First-principles data

[r2SCAN] Heusler Fe2CrAl: density = 6.57 g cm⁻³, energy relative to the most stable decomposition products = 176 meV per atom, cohesive energy = 4.10 eV per atom, density of states at the Fermi energy = 0.60 per eV per atom
[PBE] LaAuTe (P63/mmc, #194): density = 9.05 g cm⁻³, energy relative to the most stable decomposition products = 180 meV per atom, cohesive energy = 4.25 eV per atom, density of states at the Fermi energy = 0.12 per eV per atom
[r2SCAN] Cu4AsTe3 (Pmm2): density = 6.64 g cm⁻³, cohesive energy = 3.14 eV per atom, density of states at the Fermi energy = 0.42 per eV per atom
[r2SCAN+rVV10] CoFe2Se4 (I-4, #82): density = 5.10 g cm⁻³, energy relative to the most stable decomposition products = 90 meV per atom, cohesive energy = 3.95 eV per atom
[r2SCAN] Ba2Ag (Fm-3m, #225): density = 4.75 g cm⁻³, energy relative to the most stable decomposition products = 63 meV per atom, cohesive energy = 2.43 eV per atom, density of states at the Fermi energy = 1.30 per eV per atom
[PBE] V2Si (I4/mcm): density = 5.40 g cm⁻³, energy relative to the most stable decomposition products = 110 meV per atom, cohesive energy = 5.54 eV per atom, density of states at the Fermi energy = 1.15 per eV per atom; vs measured: V2Si (phase not stated): density = 5.48 g/cm³ (288 to 298 K)
[r2SCAN+rVV10] Cs8Co2Se6I3 (Cm): density = 4.40 g cm⁻³, energy relative to the most stable decomposition products = 68 meV per atom, cohesive energy = 3.12 eV per atom
[PBE+U] Li2Fe2(PO4)(P2O7) (Cm, #8): density = 3.18 g cm⁻³
[r2SCAN+U] CoF2 (P42/mnm): density = 4.59 g cm⁻³, energy relative to the most stable decomposition products = -469 meV per atom; vs measured: density = 4.46 g/cm³ (298 K)
[r2SCAN] LuCoZnGa4 (Cmmm, #65): density = 8.43 g cm⁻³, energy relative to the most stable decomposition products = 12 meV per atom, cohesive energy = 3.52 eV per atom, density of states at the Fermi energy = 0.32 per eV per atom
[PBE] BaEuSiO4 (Cm, #8): density = 5.64 g cm⁻³, cohesive energy = 5.90 eV per atom, density of states at the Fermi energy = 0.05 per eV per atom
[r2SCAN] Fe2CuAl5 (Pnnm, #58): density = 4.27 g cm⁻³, energy relative to the most stable decomposition products = 150 meV per atom, cohesive energy = 4.00 eV per atom, density of states at the Fermi energy = 0.16 per eV per atom
[PBE] CrB-type VB: density = 5.65 g cm⁻³, cohesive energy = 6.67 eV per atom, density of states at the Fermi energy = 0.31 per eV per atom; vs measured: density = 5.44 g/cm³ (CrB type, pycnometry)
[r2SCAN+D3] Hg3Te2I2 (Imma, #74): density = 7.23 g cm⁻³, energy relative to the most stable decomposition products = 24 meV per atom; vs measured: Hg3Te2I2 (monoclinic, C2/c): density = 7.508 g/cm³ (calculated from X-ray cell)
[PBE] Li2SnS3 (C2/m, #12): density = 3.40 g cm⁻³, energy relative to the most stable decomposition products = 26 meV per atom, cohesive energy = 3.49 eV per atom; vs measured: Li2SnS3 (monoclinic, C2/c): density = 3.507 g/cm³ (X-ray density)
[r2SCAN] Mg2TaPt3 (P4/mmm, #123): density = 14.34 g cm⁻³, energy relative to the most stable decomposition products = 17 meV per atom, cohesive energy = 5.56 eV per atom, density of states at the Fermi energy = 0.40 per eV per atom